Relaxed structures from a DFT study of F on C's site at the C core of the Frank partial of vacancy type in SiC (P63mc)

They can include metastable forms and reference structures, such as a clean host or a free molecule. Learned potentials proposed many of the starting structures, and made any amorphous part.

The defect in the dipole's cell (C359FSi360, charge -1), relaxed in r2SCAN:
720
Lattice="15.9459 -19.0004 0.0069 16.0182 19.0004 0.1043 0 0 12.3107" pbc="T T T"
C 15.936 -9.075 0.032
C 21.252 -8.992 0.05
Si 19.473 -8.432 0.048
C 14.197 -6.491 0.05
C 10.733 -3.76 0.03
C 19.482 -6.545 0.069
Si 15.981 -5.929 0.066
Si 21.236 -5.864 0.072
C 16.033 -4.059 0.099
C 21.254 -3.998 0.091
Si 17.794 -3.437 0.105
Si 12.557 -3.333 0.086
C 17.877 -1.564 0.142
C 12.746 -1.514 0.125
Si 16.132 -0.939 0.149
Si 21.358 -0.913 0.146
Si 9.432 1.216 0.061
C 14.288 3.407 0.146
C 19.49 3.423 0.148
Si 10.765 3.791 0.113
Si 21.245 3.992 0.142
Si 16.026 4.053 0.141
C 10.702 5.633 0.093
Si 7.116 5.755 0.055
C 16.009 5.93 0.114
C 21.274 5.853 0.105
Si 12.465 6.384 0.103
Si 17.768 6.572 0.111
C 7.126 7.662 0.057
C 12.472 8.26 0.087
C 17.769 8.466 0.09
Si 10.661 8.683 0.077
Si 15.992 9.08 0.088
Si 11.019 -0.894 0.219
C 11.154 0.919 0.186
C 16.121 0.929 0.181
Si 14.378 1.543 0.191
Si 19.535 1.552 0.213
C 21.273 0.917 0.296
C 25.257 0.462 1.346
Si 4.482 -2.29 1.448
C 4.526 -0.345 1.391
Si 0.792 0.325 1.44
Si 6.415 0.288 1.357
C 16.782 -16.752 1.48
C 18.618 -14.199 1.526
C 13.231 -14.039 1.506
Si 15.031 -13.489 1.519
C 15.042 -11.571 1.546
C 9.729 -11.1 1.522
Si 13.286 -10.824 1.539
C 7.945 -8.387 1.509
Si 11.515 -8.151 1.543
C 6.172 -5.662 1.491
Si 7.977 -5.192 1.489
C 8.028 -3.278 1.456
C 2.64 -2.893 1.462
Si 24.229 -1.103 1.537
C 30.892 -0.305 1.546
Si 27.184 0.531 1.482
F 8.782 0.825 1.491
C 6.343 2.319 1.484
Si 2.667 2.878 1.482
Si 20.407 -13.515 1.55
C 20.401 -11.584 1.573
Si 18.608 -10.995 1.563
C 18.599 -9.095 1.581
C 13.267 -8.935 1.557
C 23.925 -8.746 1.597
Si 16.829 -8.456 1.577
Si 22.119 -8.305 1.594
C 16.845 -6.567 1.602
C 22.119 -6.436 1.607
C 11.521 -6.277 1.561
Si 18.609 -5.935 1.611
Si 13.336 -5.83 1.591
Si 23.866 -5.71 1.598
C 18.648 -4.063 1.638
C 13.395 -3.983 1.633
C 23.845 -3.89 1.596
Si 15.176 -3.416 1.643
Si 20.396 -3.403 1.638
Si 9.901 -3.057 1.594
Si 25.498 -2.976 1.591
C 29.111 -2.933 1.569
C 27.363 2.521 1.566
Si 29.186 3.026 1.581
Si 8.044 3.302 1.614
Si 23.875 3.802 1.577
C 8.033 5.218 1.6
C 23.931 5.647 1.59
C 13.365 5.835 1.649
Si 25.752 6.004 1.605
Si 9.776 6.095 1.631
Si 15.12 6.532 1.649
Si 20.413 6.512 1.642
C 9.797 7.982 1.618
Si 7.982 8.374 1.599
C 15.122 8.421 1.629
C 20.417 8.394 1.624
Si 23.994 8.727 1.613
Si 13.328 8.94 1.625
Si 18.656 9.082 1.626
C 13.32 10.841 1.605
C 18.645 10.982 1.61
Si 11.511 11.298 1.598
Si 22.208 11.428 1.61
Si 16.862 11.637 1.606
C 11.497 13.214 1.587
C 16.847 13.56 1.588
Si 13.219 14.088 1.581
Si 18.648 14.183 1.586
Si 14.974 16.756 1.562
C 15.277 -1.553 1.686
C 20.492 -1.542 1.678
C 10.206 -1.354 1.702
Si 13.532 -0.932 1.707
Si 18.73 -0.937 1.686
C 13.536 0.919 1.741
C 18.692 0.929 1.742
Si 16.95 1.56 1.719
C 11.656 3.314 1.682
C 16.892 3.438 1.683
C 22.09 3.361 1.685
Si 13.393 3.978 1.68
Si 18.637 4.056 1.682
C 18.639 5.933 1.653
Si 11.775 1.487 1.778
Si 22.164 1.516 1.874
Si 24.476 1.276 2.831
C 7.2 -0.372 2.921
C 14.038 -16.692 3.012
Si 15.873 -16.099 3.023
Si 12.38 -13.298 3.049
Si 8.845 -7.846 3.048
C 8.829 -5.954 3.035
Si 5.328 -4.922 3.023
C 5.372 -2.973 2.999
Si 7.229 -2.416 2.974
C 1.713 -0.324 2.972
C 28.058 -0.27 3.044
Si 3.563 0.305 2.95
C 3.582 2.239 3.016
Si 5.402 2.916 3.042
C 15.912 -14.173 3.053
Si 17.713 -13.556 3.068
C 17.717 -11.636 3.095
C 12.383 -11.387 3.074
Si 15.942 -10.97 3.09
Si 21.265 -10.886 3.12
Si 10.636 -10.569 3.065
C 15.936 -9.075 3.109
C 21.254 -8.996 3.128
C 10.6 -8.682 3.077
Si 14.178 -8.367 3.102
Si 19.474 -8.434 3.125
Si 24.799 -8.042 3.137
C 14.197 -6.491 3.127
C 19.483 -6.546 3.146
C 24.801 -6.17 3.136
Si 15.98 -5.928 3.143
Si 21.236 -5.865 3.149
Si 10.665 -5.593 3.112
Si 26.522 -5.269 3.133
Si 22.992 -3.316 3.133
C 26.494 -3.339 3.127
Si 28.159 -2.334 3.102
C 23.156 -1.419 3.108
Si 29.96 0.355 3.081
C 24.695 3.094 3.094
Si 26.541 3.325 3.115
C 5.381 4.878 3.084
C 26.599 5.246 3.139
Si 7.121 5.739 3.136
Si 23.073 6.332 3.141
C 7.128 7.652 3.134
C 10.663 10.561 3.138
C 21.307 10.852 3.149
C 15.975 10.981 3.146
Si 14.175 11.551 3.141
Si 19.545 11.596 3.146
C 14.148 13.494 3.123
C 19.538 13.518 3.129
Si 15.931 14.189 3.122
C 15.903 16.118 3.104
Si 17.731 16.752 3.098
C 16.031 -4.059 3.176
C 21.255 -3.998 3.168
C 10.717 -3.761 3.176
Si 17.792 -3.436 3.182
Si 12.54 -3.334 3.182
C 17.872 -1.563 3.219
Si 10.941 -0.91 3.236
Si 16.126 -0.937 3.227
Si 21.359 -0.912 3.222
C 8.909 2.791 3.193
C 14.284 3.403 3.219
C 19.491 3.423 3.224
Si 10.68 3.698 3.209
Si 21.246 3.992 3.219
Si 16.022 4.052 3.216
C 10.67 5.581 3.177
C 16.006 5.927 3.191
C 21.274 5.853 3.182
Si 12.443 6.359 3.183
Si 17.766 6.571 3.187
C 12.464 8.245 3.165
C 23.076 8.205 3.15
C 17.767 8.464 3.167
Si 10.658 8.677 3.156
Si 21.322 8.962 3.158
Si 15.99 9.076 3.165
C 12.696 -1.513 3.27
C 10.847 0.879 3.29
C 16.111 0.929 3.255
Si 14.363 1.539 3.26
Si 19.536 1.552 3.289
Si 8.9 0.798 3.435
C 21.274 0.917 3.373
Si 6.236 0.234 4.414
C 25.258 0.461 4.423
C 8.001 -3.314 4.525
C 2.621 -2.905 4.539
Si 4.45 -2.305 4.526
C 4.423 -0.36 4.496
Si 0.784 0.323 4.52
C 16.777 -16.753 4.559
C 18.615 -14.199 4.605
C 13.231 -14.039 4.583
Si 15.031 -13.489 4.596
Si 20.405 -13.514 4.629
C 15.042 -11.572 4.623
C 9.729 -11.101 4.6
Si 18.607 -10.995 4.64
Si 13.286 -10.825 4.617
C 13.269 -8.937 4.635
C 7.945 -8.388 4.587
Si 11.516 -8.156 4.624
C 11.527 -6.286 4.647
C 6.166 -5.67 4.568
Si 7.972 -5.216 4.555
C 29.109 -2.934 4.647
Si 24.23 -1.103 4.614
C 30.888 -0.307 4.625
Si 27.185 0.531 4.56
C 6.302 2.287 4.596
C 27.363 2.52 4.644
Si 2.661 2.877 4.562
Si 14.971 16.754 4.639
C 20.4 -11.584 4.651
C 18.599 -9.095 4.658
C 23.926 -8.748 4.674
Si 16.83 -8.456 4.654
Si 22.119 -8.306 4.671
C 16.846 -6.568 4.678
C 22.12 -6.437 4.685
Si 18.61 -5.936 4.688
Si 13.34 -5.834 4.67
Si 23.867 -5.711 4.675
C 18.649 -4.063 4.713
C 13.403 -3.989 4.714
C 23.846 -3.89 4.673
Si 15.181 -3.417 4.722
Si 20.397 -3.403 4.714
Si 9.827 -3.031 4.696
Si 25.499 -2.977 4.668
Si 29.186 3.026 4.659
Si 8.013 3.282 4.702
C 11.652 3.294 4.745
Si 23.875 3.802 4.654
Si 13.385 3.971 4.747
C 8.023 5.21 4.69
C 23.931 5.647 4.667
C 13.36 5.829 4.724
C 18.639 5.933 4.729
Si 25.752 6.004 4.682
Si 9.768 6.085 4.709
Si 15.116 6.529 4.724
Si 20.413 6.511 4.718
C 9.796 7.975 4.695
Si 7.982 8.371 4.675
C 15.12 8.418 4.706
C 20.417 8.394 4.7
Si 23.994 8.726 4.691
Si 13.326 8.935 4.7
Si 18.655 9.08 4.701
C 13.319 10.838 4.681
C 18.643 10.979 4.685
Si 11.511 11.296 4.675
Si 22.204 11.422 4.686
Si 16.859 11.633 4.682
C 11.497 13.213 4.665
C 16.841 13.554 4.665
Si 13.218 14.087 4.659
Si 18.639 14.175 4.663
C 15.28 -1.553 4.768
C 20.492 -1.542 4.754
Si 13.542 -0.924 4.784
Si 18.73 -0.936 4.761
C 13.506 0.921 4.787
C 18.691 0.929 4.815
Si 11.726 1.465 4.804
Si 16.949 1.561 4.788
C 16.892 3.438 4.756
C 22.091 3.361 4.762
Si 18.637 4.056 4.757
C 9.947 -1.21 4.878
Si 22.166 1.516 4.95
C 8.742 -0.122 5.186
C 7.253 -0.569 5.76
Si 24.477 1.276 5.908
Si 7.172 -2.514 6.017
Si 3.532 0.304 6.042
C 14.037 -16.693 6.09
Si 15.871 -16.099 6.103
C 15.911 -14.173 6.132
Si 17.711 -13.556 6.146
Si 12.38 -13.299 6.126
Si 10.635 -10.571 6.143
Si 8.847 -7.848 6.125
C 8.835 -5.951 6.11
Si 5.312 -4.947 6.099
C 5.337 -3.012 6.073
C 1.695 -0.326 6.061
C 28.057 -0.27 6.123
C 3.567 2.239 6.102
Si 5.385 2.917 6.126
C 17.716 -11.636 6.173
C 12.383 -11.387 6.152
Si 15.942 -10.97 6.167
Si 21.263 -10.883 6.197
C 15.937 -9.076 6.187
C 21.253 -8.994 6.205
C 10.599 -8.685 6.155
Si 14.179 -8.368 6.18
Si 19.473 -8.433 6.203
Si 24.799 -8.041 6.214
C 14.201 -6.493 6.205
C 19.483 -6.545 6.223
C 24.801 -6.169 6.213
Si 15.984 -5.93 6.221
Si 21.237 -5.864 6.226
Si 10.667 -5.578 6.18
Si 26.522 -5.269 6.21
C 21.256 -3.998 6.244
C 10.718 -3.721 6.234
Si 22.992 -3.316 6.21
C 26.494 -3.339 6.205
Si 28.158 -2.334 6.181
C 23.158 -1.419 6.184
Si 29.958 0.355 6.161
C 24.695 3.093 6.172
Si 26.541 3.325 6.192
C 5.373 4.88 6.165
C 26.599 5.245 6.217
Si 7.113 5.746 6.212
Si 23.073 6.332 6.218
C 7.124 7.657 6.212
C 12.467 8.249 6.243
C 23.076 8.205 6.228
C 17.768 8.464 6.244
Si 10.658 8.678 6.231
Si 21.322 8.96 6.236
Si 15.99 9.077 6.241
C 10.664 10.562 6.215
C 21.304 10.849 6.227
C 15.974 10.98 6.223
Si 14.175 11.55 6.217
Si 19.539 11.588 6.223
C 14.147 13.492 6.201
C 19.526 13.505 6.207
Si 15.929 14.187 6.2
C 15.899 16.115 6.183
Si 17.723 16.749 6.179
C 16.037 -4.06 6.253
Si 17.796 -3.436 6.258
Si 12.553 -3.34 6.255
C 17.878 -1.563 6.296
C 12.692 -1.515 6.331
Si 16.133 -0.936 6.3
Si 21.361 -0.912 6.298
C 16.107 0.931 6.319
Si 14.358 1.545 6.316
C 8.976 2.853 6.265
C 14.285 3.407 6.288
C 19.492 3.423 6.3
Si 10.722 3.729 6.28
Si 21.246 3.992 6.296
Si 16.024 4.053 6.288
C 10.685 5.595 6.254
C 16.006 5.928 6.266
C 21.274 5.853 6.259
Si 12.452 6.367 6.259
Si 17.767 6.571 6.263
Si 10.975 -0.879 6.367
C 11.032 0.912 6.42
C 21.276 0.917 6.448
Si 19.538 1.552 6.362
Si 9.216 1.008 6.549
Si 6.358 0.221 7.415
C 4.486 -0.356 7.535
C 25.257 0.462 7.502
C 16.775 -16.753 7.641
C 6.166 -5.674 7.644
Si 7.974 -5.223 7.634
C 8.001 -3.321 7.591
C 2.625 -2.902 7.616
Si 4.456 -2.306 7.599
Si 0.78 0.323 7.604
Si 27.184 0.531 7.638
C 6.341 2.291 7.649
Si 2.657 2.88 7.643
C 18.612 -14.197 7.684
C 13.231 -14.039 7.661
Si 15.03 -13.489 7.674
Si 20.4 -13.511 7.707
C 15.041 -11.571 7.701
C 20.398 -11.581 7.729
C 9.729 -11.103 7.678
Si 18.606 -10.993 7.718
Si 13.285 -10.824 7.695
C 18.598 -9.094 7.736
C 13.267 -8.935 7.712
Si 16.83 -8.456 7.732
C 7.946 -8.386 7.665
Si 22.118 -8.303 7.748
Si 11.515 -8.151 7.699
C 11.525 -6.273 7.718
Si 13.344 -5.835 7.746
Si 25.498 -2.976 7.746
C 29.109 -2.934 7.725
Si 24.229 -1.103 7.692
C 30.886 -0.307 7.707
C 27.363 2.52 7.722
Si 29.185 3.025 7.738
Si 23.874 3.801 7.732
C 23.93 5.646 7.745
C 11.497 13.214 7.743
C 16.841 13.556 7.743
Si 13.218 14.087 7.737
Si 18.64 14.175 7.741
Si 14.971 16.754 7.719
C 23.925 -8.743 7.751
C 16.848 -6.569 7.756
C 22.119 -6.435 7.763
Si 18.611 -5.935 7.765
Si 23.866 -5.71 7.753
C 18.652 -4.063 7.79
C 13.407 -3.988 7.787
C 23.845 -3.889 7.751
Si 15.188 -3.419 7.797
Si 20.399 -3.403 7.791
Si 9.825 -3.015 7.768
C 15.286 -1.555 7.838
C 20.497 -1.543 7.83
Si 18.738 -0.936 7.835
Si 8.032 3.31 7.77
C 11.682 3.322 7.828
C 16.895 3.44 7.83
C 22.089 3.361 7.84
Si 13.41 3.988 7.825
Si 18.639 4.057 7.833
C 8.024 5.224 7.762
C 13.372 5.841 7.802
C 18.64 5.933 7.806
Si 25.752 6.002 7.76
Si 9.774 6.095 7.783
Si 15.125 6.536 7.802
Si 20.414 6.511 7.796
C 9.796 7.982 7.771
Si 7.981 8.379 7.75
C 15.124 8.423 7.784
C 20.418 8.393 7.779
Si 23.994 8.726 7.769
Si 13.329 8.939 7.777
Si 18.655 9.079 7.78
C 13.32 10.841 7.759
C 18.642 10.977 7.765
Si 11.511 11.298 7.752
Si 22.204 11.419 7.765
Si 16.859 11.634 7.76
C 9.956 -1.183 7.946
Si 13.555 -0.918 7.857
C 13.573 0.926 7.879
C 18.696 0.929 7.887
Si 11.834 1.506 7.916
Si 16.956 1.562 7.857
Si 22.163 1.516 8.029
C 8.767 -0.082 8.201
C 7.286 -0.56 8.804
Si 24.475 1.276 8.987
C 5.35 -3.001 9.146
Si 7.19 -2.51 9.088
C 1.721 -0.322 9.131
Si 3.576 0.307 9.105
C 14.037 -16.692 9.169
Si 15.87 -16.098 9.182
C 15.911 -14.173 9.21
Si 17.71 -13.554 9.225
Si 12.38 -13.298 9.204
C 12.383 -11.387 9.229
Si 15.942 -10.969 9.245
Si 10.635 -10.572 9.219
C 10.599 -8.685 9.229
Si 8.849 -7.846 9.204
C 8.837 -5.949 9.189
Si 5.318 -4.943 9.177
C 28.057 -0.27 9.202
Si 29.958 0.355 9.24
C 3.586 2.241 9.172
Si 5.406 2.914 9.193
C 24.694 3.093 9.25
C 5.378 4.882 9.235
C 17.716 -11.635 9.251
Si 21.26 -10.876 9.273
C 15.937 -9.075 9.264
C 21.251 -8.989 9.283
Si 14.18 -8.369 9.257
Si 19.472 -8.431 9.281
Si 24.799 -8.039 9.292
C 14.202 -6.494 9.281
C 19.482 -6.543 9.302
C 24.801 -6.168 9.291
Si 15.985 -5.931 9.297
Si 21.236 -5.863 9.305
Si 10.668 -5.573 9.255
Si 26.522 -5.268 9.288
C 16.041 -4.062 9.328
C 21.255 -3.997 9.323
C 10.72 -3.711 9.298
Si 17.8 -3.437 9.335
Si 12.558 -3.337 9.328
Si 22.992 -3.315 9.289
C 26.494 -3.338 9.283
Si 28.159 -2.334 9.259
C 23.157 -1.419 9.263
C 8.995 2.876 9.325
Si 26.541 3.325 9.271
C 26.599 5.246 9.295
C 10.69 5.61 9.33
Si 7.108 5.767 9.28
C 16.013 5.933 9.345
C 21.274 5.853 9.337
Si 23.073 6.332 9.296
Si 12.46 6.376 9.336
Si 17.771 6.574 9.342
C 7.122 7.67 9.284
C 23.076 8.206 9.306
C 12.469 8.256 9.32
C 17.77 8.466 9.323
Si 10.66 8.684 9.307
Si 21.322 8.961 9.315
Si 15.993 9.08 9.319
C 10.664 10.565 9.292
C 21.305 10.85 9.306
C 15.976 10.983 9.302
Si 14.176 11.553 9.295
Si 19.54 11.59 9.301
C 14.148 13.495 9.279
C 19.531 13.51 9.284
Si 15.931 14.189 9.279
C 15.904 16.119 9.261
Si 17.732 16.753 9.257
C 17.889 -1.565 9.368
C 12.706 -1.511 9.396
Si 10.995 -0.868 9.447
Si 16.149 -0.937 9.372
Si 21.359 -0.913 9.378
C 16.144 0.93 9.397
Si 14.414 1.552 9.397
Si 19.533 1.552 9.442
C 14.303 3.413 9.366
C 19.489 3.423 9.379
Si 10.744 3.751 9.356
Si 21.244 3.992 9.374
Si 16.036 4.058 9.367
C 11.063 0.927 9.483
C 21.271 0.917 9.527
Si 9.24 1.033 9.58
Si 6.388 0.239 10.509
C 4.512 -0.349 10.612
C 25.257 0.462 10.58
C 16.782 -16.751 10.715
C 13.231 -14.039 10.739
C 7.946 -8.384 10.742
C 6.17 -5.668 10.722
Si 7.978 -5.215 10.715
C 8.01 -3.31 10.668
C 2.637 -2.896 10.694
Si 4.474 -2.298 10.679
Si 0.797 0.325 10.678
Si 27.183 0.531 10.716
C 6.362 2.309 10.722
Si 2.666 2.879 10.717
C 18.616 -14.197 10.76
Si 15.03 -13.489 10.752
Si 20.405 -13.511 10.782
C 15.042 -11.572 10.779
C 20.4 -11.581 10.805
C 9.729 -11.101 10.755
Si 18.607 -10.993 10.796
Si 13.286 -10.825 10.772
C 18.598 -9.094 10.814
C 13.269 -8.937 10.789
C 23.924 -8.742 10.83
Si 16.829 -8.456 10.81
Si 22.117 -8.302 10.827
Si 11.517 -8.156 10.772
C 16.846 -6.567 10.835
C 22.118 -6.434 10.841
C 11.529 -6.285 10.784
Si 18.61 -5.935 10.844
Si 13.344 -5.835 10.82
Si 23.866 -5.71 10.831
C 23.845 -3.889 10.829
Si 9.835 -3.011 10.845
Si 25.498 -2.976 10.825
C 29.111 -2.933 10.803
Si 24.229 -1.103 10.771
C 30.895 -0.305 10.782
C 27.362 2.521 10.8
Si 29.185 3.026 10.816
Si 8.04 3.363 10.818
Si 23.874 3.801 10.81
C 8.02 5.256 10.823
C 23.93 5.647 10.823
Si 25.752 6.004 10.838
C 9.796 7.991 10.848
Si 7.98 8.38 10.829
Si 23.994 8.727 10.847
C 13.321 10.844 10.837
C 18.644 10.98 10.844
Si 11.512 11.299 10.831
Si 22.206 11.424 10.843
Si 16.861 11.637 10.839
C 11.497 13.215 10.821
C 16.845 13.559 10.821
Si 13.219 14.089 10.815
Si 18.646 14.18 10.819
Si 14.975 16.756 10.797
C 18.649 -4.062 10.871
C 13.412 -3.99 10.857
Si 15.191 -3.42 10.87
Si 20.397 -3.403 10.871
C 15.31 -1.558 10.903
C 20.494 -1.542 10.911
Si 13.586 -0.921 10.921
Si 18.733 -0.937 10.918
C 13.621 0.925 10.937
Si 16.954 1.56 10.949
C 11.703 3.333 10.899
C 16.893 3.439 10.915
C 22.089 3.361 10.918
Si 13.426 3.996 10.902
Si 18.638 4.056 10.915
C 13.379 5.848 10.879
C 18.64 5.933 10.886
Si 9.778 6.111 10.857
Si 15.129 6.539 10.88
Si 20.413 6.512 10.875
C 15.126 8.426 10.862
C 20.418 8.394 10.858
Si 13.332 8.944 10.856
Si 18.656 9.081 10.859
C 9.978 -1.174 11.004
C 18.694 0.928 10.974
Si 11.906 1.518 10.963
Si 22.162 1.516 11.106
C 8.798 -0.068 11.251
C 7.329 -0.525 11.91
Si 24.475 1.276 12.065
C 14.039 -16.692 12.245
C 5.369 -2.986 12.227
Si 7.223 -2.488 12.182
C 1.732 -0.32 12.209
Si 3.595 0.309 12.186
C 3.59 2.243 12.246
Si 15.873 -16.098 12.257
C 15.912 -14.173 12.287
Si 17.713 -13.555 12.301
Si 12.38 -13.298 12.282
C 17.717 -11.636 12.328
C 12.382 -11.386 12.307
Si 15.942 -10.969 12.323
Si 10.635 -10.569 12.297
C 10.6 -8.681 12.307
Si 14.178 -8.367 12.336
Si 8.845 -7.842 12.284
C 8.832 -5.945 12.271
Si 10.671 -5.592 12.318
Si 5.326 -4.931 12.257
Si 28.159 -2.333 12.336
C 23.156 -1.419 12.342
C 28.058 -0.269 12.278
Si 29.961 0.356 12.315
Si 5.407 2.92 12.268
C 9.027 2.974 12.348
C 24.694 3.094 12.327
Si 26.541 3.325 12.348
C 5.382 4.884 12.311
C 15.909 16.12 12.338
Si 17.739 16.756 12.335
Si 21.263 -10.881 12.352
Si 24.799 -8.04 12.37
C 24.801 -6.168 12.369
Si 26.522 -5.268 12.366
Si 22.991 -3.315 12.367
C 26.494 -3.338 12.361
C 26.599 5.246 12.373
Si 23.073 6.332 12.374
C 23.076 8.206 12.383
Si 21.322 8.963 12.393
C 10.664 10.565 12.371
C 21.307 10.853 12.384
C 15.976 10.984 12.381
Si 14.176 11.553 12.374
Si 19.544 11.595 12.38
C 14.15 13.496 12.357
C 19.537 13.516 12.362
Si 15.934 14.191 12.356
